Calculated properties

According to DFT-PBEsol, In3Ga3P5As (#156) has a shear modulus (Hill average) of 37.50 GPa, a Young's modulus (Hill average) of 95.63 GPa, an elastic constant C11 of 125.4 GPa, an elastic constant C12 of 44.49 GPa and an elastic constant C13 of 38.28 GPa.
According to GFN1-xTB (tight binding), Ti3HfC2N2 (#65) has a shear modulus (Hill average) of 125.1 GPa, a Young's modulus (Hill average) of 315.7 GPa, a Poisson's ratio (Hill average) of 0.262, a longitudinal speed of sound in a polycrystal of 7.057 km/s, a transverse speed of sound in a polycrystal of 4.010 km/s and an elastic Debye temperature of 616.5 K.
At the PET-OMat-S (machine-learned potential) level, GaIn3As2PSb (Cm) shows a shear modulus (Hill average) of 26.62 GPa, a Young's modulus (Hill average) of 67.60 GPa, a Poisson's ratio (Hill average) of 0.270, a Vickers hardness (empirical estimate) of 4.019 GPa, a longitudinal speed of sound in a polycrystal of 4.050 km/s and a transverse speed of sound in a polycrystal of 2.274 km/s.
At the PET-MAD-S 1.6 (machine-learned potential) level, LaCuAs (#194) shows a shear modulus (Hill average) of 41.37 GPa, a Young's modulus (Hill average) of 105.9 GPa, an elastic constant C11 of 149.2 GPa, an elastic constant C12 of 63.34 GPa, an elastic constant C13 of 52.23 GPa and an elastic constant C33 of 102.9 GPa.
According to PET-OMAD-S+D3(BJ) (machine-learned potential), Hf2SnS4Se2 (Cm) has a shear modulus (Hill average) of 27.21 GPa, a Young's modulus (Hill average) of 67.11 GPa, a highest zone-centre vibration of the computed cell of 320.9 cm⁻¹, an energy of mixing from Sn3S4Se2 and Hf3S4Se2 in the Cm structure of 40.95 meV/atom and a Poisson's ratio (Hill average) of 0.233.
At the PET-MAD-S 1.6 (machine-learned potential) level, CdCuAg4 (#12) shows a shear modulus (Hill average) of 23.99 GPa, a Young's modulus (Hill average) of 65.92 GPa, a Poisson's ratio (Hill average) of 0.374, a longitudinal speed of sound in a polycrystal of 3.456 km/s, a transverse speed of sound in a polycrystal of 1.550 km/s and an elastic Debye temperature of 203.1 K.
At the MACE-MPA-0 (machine-learned potential) level, La2Rh4ZnGe3 (#115) shows a shear modulus (Hill average) of 30.98 GPa, a Young's modulus (Hill average) of 84.87 GPa, an elastic constant C11 of 148.6 GPa, an elastic constant C12 of 66.79 GPa, an elastic constant C13 of 102.1 GPa and an elastic constant C33 of 153.8 GPa.
According to PET-OMAD-S (machine-learned potential), Hf2Ge2SeS (P4mm) has a shear modulus (Hill average) of 70.69 GPa, a Young's modulus (Hill average) of 178.0 GPa, an elastic constant C11 of 200.8 GPa, an elastic constant C12 of 97.82 GPa, an elastic constant C13 of 74.51 GPa and an elastic constant C33 of 211.4 GPa.
According to SevenNet-0 (machine-learned potential), Cu5Ga (#65) has a shear modulus (Hill average) of 24.19 GPa, a Young's modulus (Hill average) of 68.05 GPa, a Poisson's ratio (Hill average) of 0.407, a longitudinal speed of sound in a polycrystal of 4.206 km/s, a transverse speed of sound in a polycrystal of 1.668 km/s and an elastic Debye temperature of 243.5 K.
At the PET-OMAD-S (machine-learned potential) level, Hg3PbSe4 (#215) shows a shear modulus (Hill average) of 5.24 GPa, a Young's modulus (Hill average) of 15.14 GPa, a highest zone-centre vibration of the computed cell of 156.9 cm⁻¹, an energy of mixing from HgSe and PbSe in the F-43m structure of 17.87 meV/atom, a Poisson's ratio (Hill average) of 0.444 and a longitudinal speed of sound in a polycrystal of 2.626 km/s.
At the MACE-MPA-0+D3(BJ) (machine-learned potential) level, SnPbAuI7 (P1) shows a shear modulus (Hill average) of 7.36 GPa, a Young's modulus (Hill average) of 18.90 GPa, a highest zone-centre vibration of the computed cell of 173.2 cm⁻¹, an energy of mixing from Pb2AuI7 and Sn2AuI7 in the P-1 structure of -0.087 meV/atom, a Poisson's ratio (Hill average) of 0.285 and a longitudinal speed of sound in a polycrystal of 2.000 km/s.
According to MEAM (force field), MnFe2Ni (R-3m) has a shear modulus (Hill average) of 51.48 GPa, a Young's modulus (Hill average) of 140.0 GPa, an elastic constant C11 of 262.5 GPa, an elastic constant C12 of 129.2 GPa, an elastic constant C13 of 111.1 GPa and an elastic constant C33 of 266.0 GPa.